Computed values

α-cristobalite SiO2(101) slab bearing 4.9 single silanols (≡Si-OH) per square nanometer of surface, band of the N-Si stretch of SiH bonded to two N and O (mixed with the symmetric N-C stretch of CH3 bonded to N; one mode per cell) at the reacting site after the step Hf-O-H* + SiH(NMe2)3 → Hf-O-SiH(NMe2)2* + HNMe2 (earlier: HfCl4 binds at O-H and loses Cl as HCl, then H2O replaces the grafted group's Cl with OH, releasing HCl (three times)), cell covering 1.6 square nanometres by rev-vdW-DF2 (remark: the product may have lower forms) => d_avg of the bonds involved in the stretching mode 1.820 Å